[r2SCAN+rVV10] HfSe3 (hafnium triselenide) (P2_1/m), boron incorporated on the selenium sublattice (site 3 of 3), 1 out of 24: calculated HOMO-LUMO energy gap ΔE_HL = 0.000 eV
[r2SCAN+rVV10] HfS3 (hafnium trisulfide) (P2_1/m), lead incorporated on the sulfur sublattice (site 2 of 3), 1 out of 24: calculated HOMO-LUMO energy gap ΔE_HL = 0.000 eV